Simulation summary

Compound	System	Theory	Remark	Forward barrier from the adsorbed state [eV]	Transition-state energy minus the sum of the isolated reactant energies [eV]	Backward barrier from the surface-bound products [eV]
SiO$_2$(0001) (α-quartz, 9.7 geminal SiOH/nm²)	etch step (*O)2Si(OH)2 + H2O(g) + NH3(g) → (*O)Si(OH)3 + *OH + NH3(g) (H2O breaking the Si-O back bond, with NH3 as the proton's relay), 1.44 nm² cell	r2SCAN+rVV10	this method missed its lab check on barriers	1.23	0.06	0.11